With CCSD(T)//ωB97X-D3(BJ), we obtain for gaseous TiMe3 (name: trimethyltitanium) (remark: not checked against measurements; spin-contaminated) an electron affinity (vertical) of 0.34 eV. With ωB97M-V without VV10//ωB97X-D3(BJ), we obtain for gaseous CrOBr (name: bromooxochromium) a total dipole moment of 2.30 D. With ωB97X-D3(BJ), we obtain for gaseous SiMe3(CH2tBu)⁺ (doublet, cation of: trimethyl(neopentyl)silane) an energy of zero-point vibrations of 7.092 eV. Calculations on methoxo(methyl)bis(methylcyclopentadienyl)hafnium adsorbed on a full inhibitor layer of ethanol (bound by EtOH → C2H5O* + ½ H2; 4.7 per nm²) on bare Cu(111) (1.48 nm² cell, gas at 10 Pa) with transition-state theory on rev-vdW-DF2//r2SCAN+rVV10 (remark: not checked against measurements; with estimated vibrations) yield a common logarithm of the fraction of sites occupied by the intact molecule at equilibrium at 250 °C, disregarding reactions of -10.5. Calculations on a two-atom system of uncharged Cl and Sr in free space (lowest-energy state found, classical scattering from the repulsive branch, as a function of c.m. collision energy) with scalar-relativistic LDA (remark: not checked against measurements) yield a MTCS at 100 eV of 4.18 Å², a MTCS at 300 eV of 2.45 Å², a MTCS at 1000 eV of 1.17 Å² and a MTCS at 3000 eV of 0.559 Å². With PBE0-D3(BJ) on r2SCAN+rVV10 geometries, we obtain for the reaction Hf-O + NH3 → Hf-NH2 + H-O of one molecule with one Hf-O bond in glassy HfO₂ (for one 2.2 Å Hf–O linkage taken as typical, its attacked Hf having 6 bonds to O and its outgoing O bridging 4 Hf at 99°, 102° and 105° to the linkage) (remark: not checked against measurements; a learned potential made the glass; other bonds change too; the search is unsure in glasses with a metal) a pre-reaction complex (PRC) formation energy from the free gas molecule and the empty glass host of -0.60 eV. Calculations on the reaction N-H* + Si(nPr)Cl3 → N-Si(nPr)Cl2* + HCl (first ligand exchange) on β-Si₃N₄(0001) with 6.0 surface NH₂ and 6.0 surface NH species per square nanometre (A = 1.50 nm² per surface cell) with transition-state theory on RPBE//r2SCAN+rVV10 (remark: r2SCAN+rVV10 missed its lab check on barriers) yield a log10 of the reaction rate per free site in s⁻¹ from the gas at 1 Torr and 100 °C of -15.1, a log10 of the reaction rate per free site in s⁻¹ from the gas at 1 Torr and 200 °C of -12.1, a log10 of the reaction rate per free site in s⁻¹ from the gas at 1 Torr and 300 °C of -10.1 and a log10 of the reaction rate per free site in s⁻¹ from the gas at 1 Torr and 400 °C of -8.7. With HSE06 on r2SCAN geometries, we obtain for a Ga atom (bonded to 5 O at 1.88 to 1.99 Å) in a-In–Ga–Zn–O with cation ratio In:Ga:Zn = 3:1:1 (pristine, quenched model 2) (remark: such values missed their lab check; a learned potential made the glass) a C_Q(⁷¹Ga) of 18.1 MHz.